Calculated properties

According to r2SCAN meta-GGA, bulk GaAs (F-43m) in which Hf substitutes for 6.25% of the Ga (N_Hf = 1.4×10²¹ cm⁻³) (periodic array of neutral dopants, at the undoped r2SCAN lattice, no spin-orbit coupling) (remark: not checked against measurements) has a mean energy of the second-lowest minority-spin Hf d level in the conduction band (above the valence band edge) of 4.15 eV, a bottom of the second-lowest minority-spin Hf d level in the conduction band (above the valence band edge) of 3.51 eV, a top of the second-lowest minority-spin Hf d level in the conduction band (above the valence band edge) of 4.55 eV, a filling of the second-lowest minority-spin Hf d level in the conduction band of 0.0 % and a share on Hf of the second-lowest minority-spin Hf d level in the conduction band of 33 %.